DFT results

Compound  Space group  Method  Result
Zr4InSn  P4/mcc  DFT-r2SCAN  tin 5s occupation number per atom 1.3; barycentre of the filled part of the Sn 5s band referenced to the Fermi energy -7.90 eV; tin 5p occupation number per atom 3.0; barycentre of the filled part of the Sn 5p band referenced to the Fermi energy -2.76 eV
Ba2CdAmO6  Fm-3m  DFT-r2SCAN  americium 5f occupation number per atom 5.8; DOS-weighted average of E − E_VBM over occupied Am 5f states -1.77 eV; oxygen 2p occupation number per atom 4.9; DOS-weighted average of E − E_VBM over occupied O 2p states -2.37 eV
Sr2P4O12·6H2O  P-1  DFT-r2SCAN  hydrogen 1s occupation number per atom 0.4; DOS-weighted average of E − E_VBM over occupied H 1s states -6.05 eV; phosphorus 3p occupation number per atom 1.1; DOS-weighted average of E − E_VBM over occupied P 3p states -5.23 eV; oxygen 2p occupation number per atom 5.0; DOS-weighted average of E − E_VBM over occupied O 2p states -2.64 eV
Mn3Cr2Ge3O12  Ia-3d  r2SCAN+U  manganese 3d occupation number per atom 5.2; DOS-weighted average of E − E_VBM over occupied Mn 3d states -2.58 eV; chromium 3d occupation number per atom 4.0; DOS-weighted average of E − E_VBM over occupied Cr 3d states -2.49 eV; germanium 4s occupation number per atom 0.5; DOS-weighted average of E − E_VBM over occupied Ge 4s states -8.34 eV
Fe2Pd8As  C2/m  DFT-r2SCAN  iron 3d occupation number per atom 6.3; barycentre of the filled part of the Fe 3d band referenced to the Fermi energy -4.06 eV; palladium 4d occupation number per atom 9.3; barycentre of the filled part of the Pd 4d band referenced to the Fermi energy -3.01 eV; arsenic 4s occupation number per atom 1.7; barycentre of the filled part of the As 4s band referenced to the Fermi energy -11.76 eV
Co4RuGa5  P4/mmm  DFT-r2SCAN  cobalt 3d occupation number per atom 8.0; barycentre of the filled part of the Co 3d band referenced to the Fermi energy -1.95 eV; ruthenium 4d occupation number per atom 7.5; barycentre of the filled part of the Ru 4d band referenced to the Fermi energy -2.29 eV; gallium 4s occupation number per atom 1.0; barycentre of the filled part of the Ga 4s band referenced to the Fermi energy -7.83 eV
Rb2Cu(H2P2O7)2·2H2O  P-1  r2SCAN+U  phosphorus 3p occupation number per atom 1.1; DOS-weighted average of E − E_VBM over occupied P 3p states -5.74 eV; oxygen 2p occupation number per atom 5.0; DOS-weighted average of E − E_VBM over occupied O 2p states -3.32 eV
KNaCoO3  C2/c  r2SCAN+U  potassium 3p occupation number per atom 5.9; DOS-weighted average of E − E_VBM over occupied K 3p states -12.17 eV; cobalt 3d occupation number per atom 6.8; DOS-weighted average of E − E_VBM over occupied Co 3d states -4.13 eV; oxygen 2p occupation number per atom 5.0; DOS-weighted average of E − E_VBM over occupied O 2p states -2.24 eV
Sc2MgGaN  P4/mmm  DFT-r2SCAN  scandium 3d occupation number per atom 1.7; barycentre of the filled part of the Sc 3d band referenced to the Fermi energy -2.43 eV; gallium 4s occupation number per atom 1.3; barycentre of the filled part of the Ga 4s band referenced to the Fermi energy -6.40 eV; gallium 4p occupation number per atom 3.1; barycentre of the filled part of the Ga 4p band referenced to the Fermi energy -1.73 eV
CaLa2Cu2Zn2Si4  Immm  DFT-r2SCAN  zinc 3d occupation number per atom 9.9; barycentre of the filled part of the Zn 3d band referenced to the Fermi energy -7.93 eV; silicon 3p occupation number per atom 3.5; barycentre of the filled part of the Si 3p band referenced to the Fermi energy -2.78 eV
Li2YScTe4  P2/m  r2SCAN+rVV10  yttrium 4d occupation number per atom 1.9; scandium 3d occupation number per atom 1.6; DOS-weighted average of E − E_VBM over occupied Sc 3d states -2.19 eV; tellurium 5s occupation number per atom 1.7; DOS-weighted average of E − E_VBM over occupied Te 5s states -10.60 eV; tellurium 5p occupation number per atom 4.8
K4Ru2H7P4O18  P21/c  DFT-r2SCAN  potassium 3p occupation number per atom 6.0; DOS-weighted average of E − E_VBM over occupied K 3p states -13.35 eV; ruthenium 4d occupation number per atom 6.4; DOS-weighted average of E − E_VBM over occupied Ru 4d states -2.95 eV; hydrogen 1s occupation number per atom 0.4; DOS-weighted average of E − E_VBM over occupied H 1s states -9.36 eV